{"formula": "an adlayer of NH2 on Ni/Si-terminated NiSi(010) (axes b < a < c)", "case": "1.16 nm² cell", "xc": "RPBE//rev-vdW-DF2", "remark": "not checked against measurements; at best metastable in rev-vdW-DF2; lies above a mixture of thinner and denser layers in rev-vdW-DF2", "mean energy of formation per adsorbate from NH3(g) and H2(g) at 8.7 per nm² [eV]": -0.10}
{"formula": "(101) surface of α-cristobalite SiO2 with a single-silanol density of 4.9 nm⁻²", "case": "adsorbed product of the step In-O-H* + HfCl4 → In-O-HfCl3* + HCl (earlier: InMe3 binds at O-H and loses Me as CH4, then H2O replaces the grafted group's Me with OH, releasing CH4 (twice)), adsorbed at a surface density of 0.61 × 10¹⁴ per cm²", "xc": "r²SCAN on r²SCAN+rVV10 geometries", "remark": "the product may have lower forms", "adsorption-induced vacuum level shift ΔE_vac (relative to the surface without adsorbate) [eV]": 0.25}
{"formula": "the gas-phase dissociative electron attachment e⁻ + Mo(NtBu)Br2 → Mo(NtBu)Br⁻ + Br", "xc": "B2GP-PLYP-D3(BJ)//ωB97X-D3(BJ)", "remark": "not checked against measurements; spin-contaminated", "0 K thermochemical threshold energy [eV]": 2.42}
{"formula": "RuAl", "sg": "Pm-3m", "case": "in shear on (112) along [-1-11], other stresses relaxed", "xc": "DFT-r2SCAN", "remark": "past the first instability in r2SCAN", "length of the most stretched Ru–Ru bond at 24.5% shear strain [Å]": 3.417, "length of the most stretched Ru–Ru bond at 25.4% shear strain [Å]": 3.435, "length of the most stretched Ru–Ru bond at 26.2% shear strain [Å]": 3.454, "length of the most stretched Ru–Ru bond at 28% shear strain [Å]": 3.493}
{"formula": "adsorbed BCl3 on bare Pt(111)", "case": "associative (non-dissociative) adsorption at 0.94 nm⁻²", "xc": "vdW-DF2", "shortest bond from adsorbate B to surface Pt [Å]": 2.15}
{"formula": "hydroxylated α-Al2O3(0001) surface (15.3 bridging OH nm⁻²)", "case": "reaction O-H* + BCl3 → O-BCl2* + HCl (first ligand exchange), surface supercell of 1.37 nm²", "xc": "RPBE//r²SCAN+rVV10", "remark": "not checked against measurements", "reactant adsorption energy (negative if bound) [eV]": -0.32}
{"formula": "wurtzite GaN", "case": "As incorporated on the Ga sublattice, +2 charge state, 1 × 10²⁰ defects per cm³, excluding scattering by free carriers, isotropic average", "xc": "r²SCAN + T-matrix and Boltzmann transport", "remark": "this method missed its lab check on dopants that give free carriers; the defect's scattering is probably a little low", "phonon thermal conductivity kph at 300 K for a Casimir length of 20 nm [W/m·K]": 18.3, "phonon thermal conductivity kph at 300 K for a Casimir length of 100 nm [W/m·K]": 46.1, "phonon thermal conductivity kph at 300 K for a Casimir length of 1000 nm [W/m·K]": 101}
{"formula": "Ti3SiC2", "sg": "P63/mmc, #194", "case": "Co interstitial", "xc": "RPBE on r²SCAN geometries", "remark": "not checked against measurements", "heat of solution of Co from bulk cobalt [eV]": 0.48}
{"formula": "pristine am-InGaZnO4 surface", "case": "surface Zn atom (bonded to 3 O, and to C of the adsorbate; 1.5 Å below the adsorbate-free surface's top heavy atom) beside intact adsorbed MgCp2, adsorbed at a surface density of 0.86 × 10¹⁴ per cm²", "xc": "r²SCAN+rVV10", "remark": "one small patch, and a learned potential made the glass; partly dissociated, with a bond stretched by over 18%; at best metastable, as a reacted form is lower", "Zn-O bond length (min) [Å]": 1.95, "length of the longest zinc–oxygen bond [Å]": 2.07, "Zn–C(ads) bond length [Å]": 2.15}
{"formula": "gas-phase reaction e + TaFCl → TaCl + F⁺ + 2e", "xc": "B2GP-PLYP-D3(BJ)//ωB97X-D3(BJ)", "remark": "not checked against measurements; includes a large, rough spin-orbit shift; a ground state's spin is unsure; spin-contaminated", "0 K thermochemical threshold energy [eV]": 24.04}
{"formula": "antipolar Pbca ZrO2 doped with 12.5 cat.% Ce that successively fills adjacent cation planes perpendicular to the b axis of the polar phase", "case": "Zr28Ce4O64 supercell, zero stress", "xc": "DFT-r2SCAN", "minimum pseudocubic lattice parameter [Å]": 5.107, "second-longest pseudocubic lattice parameter [Å]": 5.151, "largest of the three pseudocubic cell lengths [Å]": 5.300}
{"formula": "reaction Ni(tmeda)Cl2* → Ni(CH3N(CH3)CH2CHN(CH3)CH3)Cl2* + H* on Al/Ni-terminated NiAl(110) precovered with 12.2 Al per nm²", "case": "1.64 nm² cell, tmeda: tetramethylethylenediamine", "xc": "harmonic transition-state theory on RPBE//rev-vdW-DF2", "remark": "the surface itself rearranges; only an estimate, as no saddle converged; may be too fast, as any rise to the separated fragments isn't counted; may be bound too weakly, as this method favours another spin", "log10 of the reaction probability per incident gas molecule at 300 °C": -5.5}
{"formula": "otherwise H-saturated 4H-SiC(000-1)", "case": "reaction Cl* + H* → HCl(g) (recombinative desorption) at two neighbouring top atoms (C-Cl and C-H), surface supercell of 0.98 nm²", "xc": "r²SCAN+rVV10", "remark": "not checked against measurements", "reaction energy to the separated products [eV]": 3.46}
{"formula": "β-Si3N4(0001) with 6.0 NH2 and 6.0 NH per nm²", "case": "Mg atom (in C5H5Mg; bonded to 2 C, and to 3 N of the surface) of the adsorbed product of the step N-H* + MgCp2 → N-Mg(C5H5)* + CpH, coverage 0.67 per nm²", "xc": "PBEsol ΔSCF on r²SCAN+rVV10 geometries", "remark": "not checked against measurements; the product may have lower forms", "core-level Mg 2p3/2 binding-energy shift (relative to Mg bonded to 10 C in gaseous MgCp2) [eV]": -2.71}
{"formula": "Al dopant on the Hf site at the 180° (010) domain wall in orthorhombic Pca2_1 Hf0.5Zr0.5O2", "case": "wall preserving the tetragonal pattern and polar-layer registry, alternating cation layers stacked along c, defect of charge -1 at (0, 0, 0) in the nonpolar parent cell, one per 53 Å² of wall, oxygen shifting only within its metal tetrahedron as the wall advances", "xc": "r²SCAN+rVV10", "remark": "not checked against measurements", "barrier to domain-wall motion in the defect-free reference, same wall area [eV]": 0.141}
{"formula": "surface reaction cyclo[C(CH2CH3)CH2CH2CH2CH2](ads) → cyclo[C(CH2CH3)CH2CH2CH2CH](ads) + H(ads) on Rh(111)", "xc": "optB88-vdW//rev-vdW-DF2", "remark": "the same calculation in rev-vdW-DF2 missed its lab check", "activation energy from the adsorbed reactant [eV]": 0.24}
{"formula": "gaseous SeCl3⁻", "case": "singlet, anion of: selenium trichloride", "xc": "ωB97X-D3(BJ)", "zero-point energy [eV]": 0.080}
{"formula": "m-HfO2 (010) slab in vacuum (P21/c, 6 cation layers)", "case": "adsorbate: O as peroxide, atoms added per face per cell: 2, cell area: 26 Å²", "xc": "r²SCAN+rVV10", "remark": "not checked against measurements", "diagonal component of the surface stress tensor along the 5.09 Å cell edge (tension positive) [N/m]": -0.53, "transverse surface stress (90° to the 5.09 Å cell axis, tensile > 0) [N/m]": 4.76, "magnitude of the surface stress fxy (x along the 5.09 Å cell edge) [N/m]": 1.31}
{"formula": "one H2O molecule on free-standing monolayer 1H-WS2 with two S vacancies, one in each face and as close as they can be", "case": "physisorbed", "xc": "r²SCAN+rVV10", "remark": "the molecule can also react with the sheet", "theoretical Γ-point energy gap Eg in a supercell with 79 sheet atoms [eV]": 1.35}
{"formula": "OH⁻-induced Si–O scission of SiF3-OSi(NH2)3 (SiON cluster model) in water", "case": "3 additional explicit H₂O, etchant at 1 mol L⁻¹, associative reaction path", "xc": "ωB97M-V/C-PCM//B3LYP-D4", "remark": "this method missed its lab check", "overall free-energy barrier ΔG‡ (25 °C, largest climb from the reactants or any earlier minimum) [kJ mol⁻¹]": 61.7, "base-10 logarithm of the per-bond Eyring rate in s⁻¹ at 25 °C and an etchant concentration of 1 mol L⁻¹": 2.0}
{"formula": "extra ruthenium atom in H-free silicon oxycarbide glass containing 9% C", "case": "average of the lowest-energy sites of the cells", "xc": "DFT-r2SCAN", "remark": "not checked against measurements; the glass is a bond-switching model; inside a band", "trap level Et − Ev (2+/3+) [eV]": -0.36}
{"formula": "MoP", "sg": "P-6m2, #187", "case": "free-standing [2-1-10] nanowire (d = 0.48 nm), longitudinal transport at 300 K, one 4-atom Mo2P2 unit per period", "xc": "PBEsol on rescaled r²SCAN geometries", "remark": "not checked against measurements", "conductance in the ballistic limit [G₀]": 2.09, "G_ballistic/A [×10¹⁵ S/m²]": 0.920, "conductance per unit cross section relative to bulk in the ballistic limit": 1.46, "conductivity relative to bulk at the same constant relaxation time": 0.584}
{"formula": "HfCuSi2", "sg": "P4/nmm, #129", "case": "r2SCAN-relaxed structure", "xc": "LAK + Boltzmann transport with a constant mean free path", "remark": "the same calculation in r2SCAN missed its lab check", "weak-field ordinary Hall coefficient at 295 K with the magnetic field along the a axis [×10⁻¹⁰ m³/C]": 6.60, "low-field ordinary Hall coefficient RH at 295 K for B ∥ c [×10⁻¹⁰ m³/C]": 1.58, "direction-averaged ordinary low-field Hall coefficient RH at 295 K (negative for electrons) [×10⁻¹⁰ m³/C]": 4.93}
{"formula": "P21/c-phase ZrO2 with 12.5% of the cation sites taken by Ga and 6.25% of the anion sites taken by F", "case": "fully relaxed, single Zr28Ga4O60F4 SQS", "xc": "DFT-HSE06", "remark": "not checked against measurements", "minimum pseudocubic lattice parameter [Å]": 5.137, "second-longest pseudocubic lattice parameter [Å]": 5.150, "largest of the three pseudocubic cell lengths [Å]": 5.343}
{"formula": "the gas-phase ion-pair formation e⁻ + PH2Br → PHBr⁺ + H⁻ + e⁻", "xc": "PBE0-D3(BJ)//ωB97X-D3(BJ)", "remark": "not checked against measurements", "0 K thermochemical threshold energy [eV]": 11.57}
{"formula": "B4 ZnO", "case": "zinc–oxygen divacancy, charge +2, spin 1, about Cs symmetry, nucleus: Zn with 4 O at 1.93 to 2.00 Å, 2.0 Å from the atom with the most spin, mean of 2 alike", "xc": "PBEsol on HSE06 geometries", "eQV_zz/h (⁶⁷Zn) [MHz]": 10.1, "atomic spin population (Voronoi partitioning) [electrons]": 0.016}
{"formula": "gas-phase ion-pair formation e⁻ + SiH3(dmae) → SiH3⁻ + dmae⁺ (rearranged) + e⁻", "case": "dmae: 2-dimethylaminoethoxo", "xc": "r²SCAN-D4//ωB97X-D3(BJ)", "remark": "not checked against measurements", "0 K thermochemical threshold energy [eV]": 8.14}
{"formula": "a single Ru adatom on Mo(110) with Sn in a quarter of its top layer", "xc": "r²SCAN+rVV10", "remark": "the added element's arrangement is assumed", "exchange-reaction energy with a surface atom [eV]": -0.959}
{"formula": "7-cation-layer free-standing (0001) slab of hexagonal wurtzite AlN (P63mc)", "case": "2×2 cell, adsorbates: OH⁻ (positive face) and H⁺ (negative face), coverage 3 per 33 Å² on each face", "xc": "r²SCAN+rVV10", "remark": "not checked against measurements", "E_surf (mean of both faces, relative to the crystal and free H2O at 0 K) [J m-2]": 0.0, "excess energy over bulk wurtzite (space group P63mc) and isolated H2O at 0 K [meV per cation]": -5.4, "formation energy per pair of surface charges from the clean film and H2O (negative when energetically favoured) [eV]": -5.670}
{"formula": "the Ru adatom on Ru/Si-terminated CsCl-type RuSi(211)", "case": "ideal cut", "xc": "DFT-PBEsol", "remark": "the same calculation in r2SCAN missed its lab check on pure metals' adatoms; its lowest form is Ru on Si's site plus Si adatom; uses lower magnetic states in which it wasn't relaxed; this ideal face wouldn't be stable in equilibrium", "migration energy Em for motion along [01-1] [eV]": 1.94, "diffusion activation energy Q = E_f + Em along [01-1], stoichiometric crystal at 300 °C [eV]": 3.89, "Em along [01-1] (from the lowest metastable state on the path) [eV]": 1.70}
{"formula": "gas-phase dissociative electron attachment e⁻ + MoOCl(NEt2) → MoOCl⁻ + NEt2", "xc": "B2GP-PLYP-D3(BJ)//ωB97X-D3(BJ)", "remark": "not checked against measurements; a ground state's spin is unsure", "0 K thermochemical threshold energy [eV]": 2.08}
{"formula": "reaction SiClOH* → OH* + SiCl* on Mo/Si-terminated tetragonal MoSi2(110)", "xc": "r²SCAN+rVV10//rev-vdW-DF2", "remark": "the same calculation in rev-vdW-DF2 missed its lab check", "activation energy from the adsorbed reactant [eV]": 0.88}